Calculated properties

| Crystal | Space group | Method | Result |
|---|---|---|---|
| Fe4MnTa | F-43m | DFT (r2SCAN) | unscreened plasma energy of free electrons 3.32 eV; lowest plasmon 9.51 eV; sunlight absorbed by an opaque piece 40 %; daylight through a 10 nm film 17 %; mean interband ε2 from 800 to 2500 nm 45 |
| AuIn8Bi2 | C2/m | DFT (r2SCAN) | unscreened plasma energy of free electrons 4.61 eV; least unscreened plasma energy over polarisations 3.17 eV; lowest plasmon 10.97 eV; plasmonic quality −ε1/ε2 at 633 nm 0.88; sunlight absorbed by an opaque piece 24 %; daylight through a 10 nm film 16 % |
| BiNi4Mg | F-43m | DFT (r2SCAN) | unscreened plasma energy of free electrons 3.02 eV; lowest plasmon 15.55 eV; plasmonic quality −ε1/ε2 at 633 nm 0.45; sunlight absorbed by an opaque piece 35 %; daylight through a 10 nm film 24 %; mean interband ε2 from 800 to 2500 nm 60 |
| YTaIr2Al | I-4m2 | DFT (r2SCAN) | unscreened plasma energy of free electrons 3.42 eV; least unscreened plasma energy over polarisations 2.86 eV; lowest plasmon 15.95 eV; sunlight absorbed by an opaque piece 46 %; daylight through a 10 nm film 28 %; width of hyperbolic range 0.00 eV |